Task: estimate the r²SCAN result for one excess In atom in tantalum carbide (space group Fm-3m) (C-site kick-out, with the displaced C kept in the cell).
Answer: Bader charge of In -0.26 e, magnetic moment of In 0 μB, relaxation volume 28.1 Å³, shortest In-C distance 2.08 Å and shortest In-Ta distance 2.53 Å

Q: What does transition-state theory with Eckart tunneling on r2SCAN-D4//ωB97X-D3(BJ) give for the formation of RhH(Me-amd)I(CO)2 from Rh(Me-amd)(CO)2 and HI by gas-phase oxidative addition (Me-amd: N,N'-dimethylacetamidinate) (remark: the same calculation in ωB97M-V missed its lab check on rates; may be far slower at low pressure)?
A: The log10 of the rate constant in cm³ molecule⁻¹ s⁻¹ (100 °C, high-pressure limit) is -12.9, the log10 of the rate constant in cm³ molecule⁻¹ s⁻¹ (200 °C, high-pressure limit) is -13.1, the log10 of the rate constant in cm³ molecule⁻¹ s⁻¹ (300 °C, high-pressure limit) is -13.2 and the log10 of the rate constant in cm³ molecule⁻¹ s⁻¹ (400 °C, high-pressure limit) is -13.3.

Q: What does r2SCAN+rVV10 give for a zero-bias junction of FE Hf0.5Zr0.5O2(001) (Pca2_1) with Zr-terminated ZrB2(0001) on both sides (8 cation planes thick, ordered alloy, AlB2-type ZrB2 strained to fit the film, abrupt single-domain model, polarization counted from cubic fluorite, polarized from bottom to top, with one O moved from the film's outermost layer into the electrode at the top interface, one per 79 Å², neutral cell, planes counted from the interface that the polarization points away from) (remark: not checked against measurements; the moved atom left the layer that it was put in; the film became distorted at an interface)?
A: The density of states at the Fermi level in cation plane 1 is 0.084 per eV per cation, the density of states at the Fermi level in cation plane 2 is 0.0063 per eV per cation, the density of states at the Fermi level in cation plane 3 is 0.00053 per eV per cation, the density of states at the Fermi level in cation plane 4 is 0.00024 per eV per cation, the density of states at the Fermi level in cation plane 5 is 0.0011 per eV per cation and the density of states at the Fermi level in cation plane 6 is 0.013 per eV per cation.

Task: estimate the r2SCAN ΔSCF on r2SCAN+rVV10 geometries result for a surface Al atom (bonded to 3 N, and to F of the adsorbate; 0.1 Å above the adsorbate-free surface's top heavy atom; one of 2 alike) beside reacted BF3 (split into BF2 (on Al and N) and F (on Al)) on pristine AlN (10-10) facet (surface coverage 1.08 nm⁻²) (remark: its lab check passed, but had no case like this; its calibration, in a metal, may not carry over; other products may be lower).
Answer: core-level Al 2p3/2 binding energy (from the vacuum level of the adsorbate-free surface, calibrated to one measured line) 78.46 eV

Q: What does r2SCAN+rVV10 give for the reaction B-O + H2 → B-H + H-O of one molecule with one B-O bond in Si30B8O72 model of borosilicate glass with four B for every 15 Si (averaged over 3 representative bonds) (remark: this method missed its lab check on reaction energies; the glass is a bond-switching model; at some sites the attacked bond doesn't fully break)?
A: The reaction energy (from the free gas and the empty glass, negative if favourable) is 0.95 eV.

Task: estimate the HSE06-D3(BJ)//r2SCAN+rVV10 result for the reaction Zn* + 2 F* + 2 SiCl4(g) → Zn vacancy + ZnCl2(g) + 2 SiFCl3(g) at a top Zn atom (originally bonded to 5 F) on ZnF2(101) (1.32 nm² cell) (remark: r2SCAN+rVV10 missed its lab check on which materials etch).
Answer: overall reaction energy per atom removed 1.17 eV

Q: What does ωB97M(2) with measured sublimation enthalpies give for the reaction Cu(hfac)(vtms)(g) + 1/2 HCOOH(g) → Cu(s) + Hhfac(g) + vtms(g) + 1/2 CO2(g) (Hhfac: hexafluoroacetylacetone (enol), hfac: hexafluoroacetylacetonate, vtms: vinyltrimethylsilane, SiC5H12) (remark: the same calculation in ωB97M-V missed its lab check)?
A: The reaction enthalpy at 298 K is 0.31 eV.

Task: estimate the HSE06 ΔSCF on r2SCAN+rVV10 geometries result for an O atom (bonded to C, and to Hf of the surface) of intact adsorbed acetylacetone (enol) on hydroxylated m-HfO2(001) at a bridging OH coverage of 7.6 nm⁻² (surface coverage 0.95 nm⁻²) (remark: not checked against measurements; at best metastable, as a reacted form is lower).
Answer: core-level O 1s binding-energy shift (relative to O bonded to C in gaseous Hacac) -0.26 eV

Task: estimate the transition-state theory on RPBE with r2SCAN+rVV10's prefactor result for a single Mg adatom at a square-microfacet (A-type) step on the Al(111) surface (remark: the same calculation in r2SCAN+rVV10 missed its lab check on barriers).
Answer: rate per path of hopping along the step's foot (25 °C) 2.3e+09 s⁻¹, rate per path of hopping along the step's foot (100 °C) 1e+10 s⁻¹, rate per path of hopping along the step's foot (250 °C) 5.9e+10 s⁻¹ and rate per path of hopping along the step's foot (400 °C) 1.5e+11 s⁻¹

Q: What does r2SCAN+rVV10 give for the reaction ZnEt2 → ZnEt* + Et* (dissociative adsorption) on bare Ni(111) (0.83 nm² cell) (remark: not checked against measurements)?
A: The reaction energy (from the separated reactants to the product) is -2.22 eV and the reaction energy (from the separated reactants to the product, at the best site found) is -2.33 eV.

Task: estimate the HSE06-D3//r2SCAN+rVV10 result for Sn(NMe2)4 adsorbed on hydroxylated bixbyite In2O3(111), with 3.4 bridging OH per nm² (adsorbed as the whole molecule, 0.56 per square nanometre) (remark: not checked against measurements; a bond of the surface opens).
Answer: adsorption energy (negative if bound) -2.13 eV

Q: What does LAK with a full core hole on r2SCAN geometries give for an O atom (neighbours Ga at 1.94 Å (which has 5 O), In at 2.17 Å (6 O), In at 2.26 Å (5 O), In at 2.26 Å (5 O)) in amorphous indium-gallium oxide (3:1 In:Ga) (defect-free quenched configuration #8, spectral broadening 1 eV, measured ZnO peak used as the energy calibration standard) (remark: such values missed their lab check; a learned potential made the glass)?
A: The onset of the O K-edge absorption (where the cross-section reaches 0.25 Mb) is 531.65 eV, the centroid of the O K-edge absorption (over 528 to 548 eV) is 538.59 eV, the peak energy of the O K-edge absorption (1st of 4 peaks) is 533.7 eV, the peak energy of the O K-edge absorption (2nd of 4 peaks) is 537.5 eV, the peak energy of the O K-edge absorption (3rd of 4 peaks) is 540.3 eV and the peak energy of the O K-edge absorption (4th of 4 peaks) is 546.7 eV.

Q: What does r2SCAN + transition-state theory give for a-In-Al-Zn-O (In:Al:Zn = 3:1:2) containing an H_i defect (independent structural model 4 with 154 atoms) (remark: a learned potential made the glass; the activation energy is too high, to judge by measurements on In-Ga-Zn oxides)?
A: The activation energy of the defect's diffusivity (charge +1, 100 to 400 °C) is 1.35 eV and the log10 of the diffusivity's Arrhenius prefactor in cm²/s (charge +1, 100 to 400 °C) is -2.5.

Q: What does r2SCAN+rVV10 give for the reaction O-AlEt2* + O3 → O-AlEt(OOOEt)* (oxidant's insertion; following O-H* + AlEt3 → O-AlEt2* + C2H6; the grafted Al is bonded to one O and one OH of the surface) on α-cristobalite SiO2(101) terminated by 4.9 non-geminal single silanol groups per nm² (A = 1.63 nm² per surface cell)?
A: The zero-point correction to the reaction energy (from the separated reactants to the product) is 0.14 eV.

Q: What does r²SCAN give for a Ga atom (bonded to 4 O; 3.41 Å from the defect) at an O vacancy holding one H (charge +1; as H on metal; the missing O was bonded to 1 Ga and 2 Zn; nearest metals Ga at 1.8 Å, Zn at 1.9 Å, Zn at 2.6 Å, Zn at 3.4 Å and Ga at 3.4 Å) in amorphous gallium-zinc oxide (1:2 Ga:Zn) (remark: not checked against measurements; a learned potential made the glass; without the cell's charged background, about 0.2 eV higher per unit of positive charge; with the core hole its sign may differ)?
A: The initial-state Ga 1s binding-energy shift (relative to its element's mean in the defect-free film) is 0.36 eV and the initial-state Ga 1s binding-energy shift (relative to the same atom without the defect) is 0.07 eV.

Q: What does HSE06 give for Ga_As near the Al2O3/cation-terminated In0.5Ga0.5As(001) interface (7.9 Å into the In0.5Ga0.5As from interface 2, the lower cation-terminated (001) face of In0.5Ga0.5As against Al2O3, at a site bonded to 2 Ga + 2 In, Fermi level at the VBM of In0.5Ga0.5As, against α-Ga and grey As) (remark: one site in one model; not converged with the cell's size; a hybrid's energy for a metal is a doubtful reference; not checked against measurements)?
A: The formation energy (charge +2) is 2.67 eV.

Task: estimate the r2SCAN+rVV10 result for the reaction MeOH → OMe* + H* (dissociative adsorption) on bare anatase TiO2(101) (1.16 nm² cell) (remark: this method missed its lab check on barriers).
Answer: activation barrier (from the adsorbed state) 0.65 eV, transition-state energy (relative to the separated reactants) -0.52 eV and reverse barrier 0.40 eV

Task: estimate the GGA-PBEsol result for wurtzite GaN with As on 4.17% of the anion sites (stress-free, Ga48N46As2 cell) (remark: not checked against measurements).
Answer: lattice constant a 3.215 Å and lattice constant c 5.237 Å

Task: estimate the PBEsol on rescaled r2SCAN geometries result for N trapped at a vacancy of W in W2C (space group P-31m) (remark: not checked against measurements; the lowest interstitial has a host atom off its site, which may take a high barrier to reach; in the undisturbed crystal it would dissolve less, bind to vacancies more strongly and perhaps move faster).
Answer: log10 of the vacancies per host atom needed to trap half of the N (100 °C) -12.6, log10 of the vacancies per host atom needed to trap half of the N (400 °C) -7.0 and log10 of the vacancies per host atom needed to trap half of the N (800 °C) -4.4

Q: What does LAK on r2SCAN geometries give for P-4m2 GaAlAs2 with 3.4×10²⁰ Zn atoms/cm³ occupying 3.12% of the Ga positions (long-range-ordered alloy, regularly spaced neutral dopants, constrained to the pristine r2SCAN cell, no SO coupling) (remark: not checked against measurements)?
A: The Fermi level below the valence band edge (undoped host with as many holes in jellium) is 0.120 eV.

Q: What does RPBE//rev-vdW-DF2 give for H2O2* dissociation to OOH* and H* on Ir(111) with 1.9 preadsorbed methylcyclopentadienyl groups per nm² (in-plane cell area 1.61 nm²) (remark: not checked against measurements; an adsorbed state may be short-lived)?
A: The reaction energy (each species adsorbed separately) is -0.08 eV.

Q: What does transition-state theory with Eckart tunneling on ωB97M-V//ωB97X-D3(BJ) give for the gas-phase protolysis Si(OCH3)4 + PH3 → CH3OSi(OCH3)(PH2)OCH3 + CH3OH (remark: this method missed its lab check on rates)?
A: The log10 of the rate constant in cm³ molecule⁻¹ s⁻¹ (100 °C, high-pressure limit) is -43.7, the log10 of the rate constant in cm³ molecule⁻¹ s⁻¹ (200 °C, high-pressure limit) is -37.3, the log10 of the rate constant in cm³ molecule⁻¹ s⁻¹ (300 °C, high-pressure limit) is -33.1 and the log10 of the rate constant in cm³ molecule⁻¹ s⁻¹ (400 °C, high-pressure limit) is -30.0.

Task: estimate the LAK on r2SCAN geometries result for an O atom (bonded to 1 In and 3 Zn; 3.81 Å from the defect) at interstitial H (charge +1; as a hydroxyl; nearest metals Zn at 2.3 Å, Zn at 2.4 Å, Zn at 2.5 Å, In at 2.6 Å and Zn at 2.7 Å) in amorphous indium-zinc oxide (1:2 In:Zn) (remark: such values missed their lab check; a learned potential made the glass; includes a lasting rearrangement of the glass).
Answer: quadrupole coupling C_Q of ¹⁷O -2.17 MHz

Q: What does LAK on r2SCAN geometries give for an O atom (bonded to 3 In; 3.69 Å from the defect) at interstitial H (charge -1; as a hydroxyl; nearest metals Zn at 2.4 Å, Zn at 2.7 Å, In at 2.7 Å, In at 2.9 Å and In at 2.9 Å) in amorphous In-Ga-Zn-O (In:Ga:Zn = 3:1:1) (remark: such values missed their lab check; a learned potential made the glass; metals trap two of the electrons, and in HSE06 such forms are almost never as stable as charge +1; includes a lasting rearrangement of the glass; the sign means little, as η is near 1)?
A: The quadrupole coupling C_Q of ¹⁷O is 4.37 MHz.

Task: estimate the r2SCAN ΔSCF on r2SCAN+rVV10 geometries result for a C atom (bonded to O and Ru, and to 2 Co of the surface) of intact adsorbed tricarbonyl(1,3-cyclohexadiene)ruthenium on clean Co(0001) (surface coverage 1.19 nm⁻²) (remark: not checked against measurements).
Answer: core-level C 1s binding-energy shift (relative to C bonded to O and Ru in gaseous Ru(chd)(CO)3, after adding the adsorbate-free surface's work function) -2.61 eV, initial-state part of the C 1s shift (relative to C bonded to O and Ru in gaseous Ru(chd)(CO)3, after adding the adsorbate-free surface's work function) 0.66 eV and final-state (screening) part of the C 1s shift (relative to C bonded to O and Ru in gaseous Ru(chd)(CO)3, after adding the adsorbate-free surface's work function) -3.27 eV

Q: What does r²SCAN give for Ar bound to the Si vacancy in trimolybdenum silicide (space group Pm-3n) (Ar in 12-fold Mo coordination) (remark: rough, from a coarse k-mesh)?
A: The relaxation volume is 7.3 Å³.

Task: estimate the HSE06 result for substitutional Ir on the Ti site in tetragonal strontium titanate (space group I4/mcm) (0 charge state, S = 1/2, symmetry close to C1) (remark: some of the distortion may be the host's own).
Answer: net spin on all the Ir atoms 0.65 electrons, net spin on all the O atoms 0.35 electrons, net spin on all the Sr atoms 0.00 electrons and net spin on all the Ti atoms 0.00 electrons

Q: What does r²SCAN give for substitutional Tc on the In site in ZB indium phosphide (spin magnetic moments of 1 and 0 μB in charge states +1 and 0, respectively) (remark: such energies were too low in their lab check)?
A: The vertical emission energy if radiative (electron capture at charge +1) is 0.68 eV, the vertical photoionization energy (electron release from charge 0) is 0.86 eV, the vertical emission energy if radiative (hole capture at charge 0) is 0.17 eV and the vertical photoionization energy (hole release from charge +1) is 0.35 eV.

Q: What does self-consistent HSE06 on r2SCAN+rVV10 geometries give for a shorted capacitor of wurtzite GaN (0001) between W-ended WN(0001) electrodes (8 cation planes thick, NiAs-type WN strained to fit the film, single domain) (remark: not checked against measurements; an interface reacted; carriers spilled into the film in r2SCAN+rVV10, so barriers and fields reflect a pinned band edge, not the interface; a hybrid is unreliable in the metal)?
A: The out-of-plane electric field in the film (negative if it opposes the polarization) is 4.4 MV/cm.

Task: estimate the DD-RSH-CAM result for I on Te's site in BiSbTe3 (space group P2/m) (an ordered alloy, on the 2n site with 1 Sb + 2 Bi neighbours at a mean 3.04 Å) (remark: a further charge may be stable; this method missed its lab check).
Answer: highest stable charge 1 e and lowest stable charge 0.00 e

Q: What does r2SCAN on r2SCAN+rVV10 geometries give for the reaction Nb-O + NH3 → Nb-NH2 + H-O of one molecule with one Nb-O bond in glassy Nb2O5 (for cleavage of one 1.84 Å bond selected for a low transition-state energy, where the attacked Nb has 5 O neighbors and the departing O has 2 Nb neighbors, with an Nb–O–Nb angle of 132°) (remark: not checked against measurements; a learned potential made the glass; other bonds change too; the search is unsure in glasses with a metal)?
A: The energy of the molecule beside the bond before it reacts (relative to the free gas and the empty glass) is -1.13 eV.

Q: What does HSE06 ΔSCF give for a Hf atom (bonded to 7 O at 1.95 to 2.48 Å; 2.5 Å from the defect's centre; 4.7 Å into the amorphous HfO2 from the SiO2/HfO2 interface nearest the channel's upper face) at an O vacancy (charge +2; 4.5 Å into the amorphous HfO2 from the SiO2/HfO2 interface nearest the channel's upper face) in a stack of HfO2/SiO2/(001) Si heterostructure (remark: atoms' shifts narrowly missed their lab check; one small model of the interface; includes a wider rearrangement of the stack; a final state kept from drawing electrons into an empty level; the frozen core made Hf's shifts 21% too large in test molecules)?
A: The core-level Hf 4f binding-energy shift (relative to the mean line inside the amorphous HfO2 without the defect) is 0.01 eV.